compound	system	functional	remark	result
pristine m-HfO2(001)	ordered monolayer of the alcohol C4H10O (R-OH → RO* + H*, R = butyl, H* on a surface anion)	optB88-vdW on rev-vdW-DF2 geometries	this kind of calculation missed its lab check	energetically most favourable coverage on a per-molecule basis, of 2.53 and 3.79 2.53 molecules/nm²
bare monoclinic WO3(001)	ordered monolayer of the sulfonic acid C4H10O3S (R-SO3H → RSO3* + H*, R = butyl, H* on a surface anion)	rev-vdW-DF2	this kind of calculation missed its lab check; at one density or more, protons moved, so the layer isn't quite the equation's product	energetically most favourable coverage on a per-molecule basis, of 1.84 and 3.69 1.84 molecules/nm²
bare TiN(100) surface	ordered monolayer of the amine C18H39N (R-NH2 → RNH2*, R = octadecyl)	optB88-vdW on rev-vdW-DF2 geometries	this kind of calculation missed its lab check	most stable coverage by energy per molecule (among 3.2, 3.74 and 4.48) 3.20 molecules/nm²
bare Mo(110)	ordered monolayer of the phosphonic acid C18H39O3P (R-PO(OH)2 → RPO3* + H2, R = octadecyl)	BEEF-vdW on rev-vdW-DF2 geometries	this kind of calculation missed its lab check	most stable coverage by energy per molecule (among 3.58, 4.09 and 4.77) 3.58 molecules/nm²
pristine W(110)	ordered monolayer of the thiol C11H24OS (R-SH → RS* + ½ H2, R = 11-hydroxyundecyl)	BEEF-vdW on rev-vdW-DF2 geometries	this kind of calculation missed its lab check	most stable coverage by energy per molecule (among 3.54, 4.04 and 4.72) 3.54 molecules/nm²
pristine Cu(111)	ordered monolayer of the carboxylic acid C13H10O2 (R-COOH → RCOO* + ½ H2, R = biphenyl-4-yl)	BEEF-vdW on rev-vdW-DF2 geometries	this kind of calculation missed its lab check	most stable coverage by energy per molecule (among 3.64, 4.55 and 5.21) 4.55 molecules/nm²
bare rutile TiO2(110)	ordered monolayer of the thiol C18H38S (R-SH → RS* + H*, R = octadecyl, H* on a surface anion)	optB88-vdW on rev-vdW-DF2 geometries	this kind of calculation missed its lab check; sensitive to the slab's thickness; at one density or more, not every molecule is bonded to the surface; at one density or more, protons moved, so the layer isn't quite the equation's product	most stable coverage by energy per molecule (among 2.61, 3.49 and 5.23) 3.49 molecules/nm²
hydroxylated α-Al2O3(0001) surface with 15.3 bridging OH groups per nm²	ordered monolayer of the aminosilane C12H29NSi (O-H* + R-SiMe2(NMe2) → O-SiMe2R* + HNMe2, R = octyl)	r2SCAN+rVV10 on rev-vdW-DF2 geometries	this kind of calculation missed its lab check	most stable coverage by energy per molecule (among 2.04, 2.56 and 3.41) 2.56 molecules/nm²